First-principles data

Calculations on the band of the antisymmetric C-H stretch of CH3 bonded to N (the 3rd highest in wavenumber of 3 such; 2 modes per cell) at the reacting site after the step Ti(NMe2)4 → Ti(NMe2)3* + NMe2* on bare Ir(111) (1.0 nm² cell) with r2SCAN+rVV10 (remark: not checked against measurements; the product may have lower forms) yield a per-cell infrared absorption intensity for light polarized normal to the surface of 0.2 km/mol. Calculations on Be migration by the vacancy mechanism in TaN [P-6m2] (on Ta's site, paired with a vacancy of Ta) with PBEsol on r2SCAN geometries (remark: not checked against measurements; a structure wasn't relaxed in its final electronic state) yield an Eb(solute–vacancy), with Eb > 0 for attraction of 1.23 eV. With rev-vdW-DF2, we obtain for Mo(C₆H₆)₂ on CO/Mo(321) at a precoverage of 6.6 CO/nm² (slab area 1.67 × 10⁻¹⁴ cm² per cell) (remark: this method missed its lab check on clean surfaces; a bond is so stretched that an adsorbate may be little more than its pieces; an adsorbate's ring lies on the surface, and has nearly left its metal) a ΔΔE_ads vs. clean surface (positive = weaker binding) of 1.66 eV. With HISS, we obtain for Ti-site Hg (HgTi) in rutile TiO₂ [P4₂/mnm] (total magnetization (μB): 1 for q = +1, 0 for q = 0) (remark: one charge is never the lowest (negative U); depends on the cell's size; this method missed its lab check) a transition level ε(1+/0) measured from the VBM of 1.29 eV and a transition level ε(1+/0) measured down from the CBM of 2.86 eV. Calculations on the recoil ejection of O from the surface of bare buckled-dimer Ge(100)-p(2×2) + O (0.8 nm⁻²) (outward normal impulse on an outermost oxygen atom bound to the surface via 2 germanium neighbors, 1.28 nm² simulation cell at 0 K) with r2SCAN+rVV10 on r2SCAN geometries (remark: the same calculation in r2SCAN missed its lab check on differences between elements' cohesive energies) yield a rigid dissociation energy for loss of neutral O (no atoms relaxed) of 6.18 eV. With r²SCAN, we obtain for diffusion of interstitial B in zircon-type ZrSiO₄ (path: the lowest for long-range travel, charge -1) (remark: a rival form or path lies close; not checked against measurements) an activation energy for migration under hydrostatic strain, volume change -1.5% of 1.132 eV, an activation energy for migration under hydrostatic strain, volume change +1.5% of 1.289 eV, an activation energy for migration under -2% biaxial strain in the (001) plane of 1.053 eV, an activation energy for migration under +2% biaxial strain in the (001) plane of 1.314 eV, a lowest migration barrier over all orientations with uniaxial stress along [100] giving -1% strain of 1.253 eV and a lowest migration barrier over all orientations with uniaxial stress along [100] giving +1% strain of 1.313 eV. With PBEsol ΔSCF on r2SCAN+rVV10 geometries, we obtain for a C atom (in C2H6N; bonded to 3 H and N; one of 2 alike) of the adsorbed product of the step Hf(NMe2)4 → Hf(NMe2)3* + NMe2* on clean Rh(111) (adsorption density 1.01 nm⁻²) (remark: not checked against measurements; the product may have lower forms) a core-level C 1s binding-energy shift (relative to C bonded to 3 H and N in gaseous Hf(NMe2)4, a mean over 8 such atoms, after adding the adsorbate-free surface's work function) of -0.51 eV. Calculations on the reaction Me-amd* → CH3NC(CH3)NCH2* + H* on Ru(10-15) precovered with 3.0 O per nm² (1.35 nm² cell, Me-amd: N,N'-dimethylacetamidinate) with harmonic transition-state theory on rev-vdW-DF2 (remark: this method missed its lab check on clean surfaces' barriers) yield a log10(k1/s⁻¹), forward step, T = 200 °C of 8.6, a log10(k1/s⁻¹), forward step, T = 300 °C of 9.4, a log10(k1/s⁻¹), forward step, T = 400 °C of 9.9 and a log₁₀(k_−1/s⁻¹), reverse step, per site with θ = 1 for each reacting adsorbate, T = 300 °C of 8.3.